Simulation summary

## BaNi₄O₈ in R-3m
r2SCAN+U and HSE06 results
electronic contribution to the dielectric constant: 5.71
phonon contribution to the static permittivity: 4.94
optical index n: 2.39
birefringence: 0.963
normal-incidence reflectance below the band gap: 0.168
electronic polarizability: 25.9 Å³ per formula unit

## La2O2(SO4) in C2/c
HSE06 results
electronic contribution to the dielectric constant: 3.39
optical index n: 1.84
birefringence: 0.065
normal-incidence reflectance below the band gap: 0.088
electronic polarizability: 13.1 Å³ per formula unit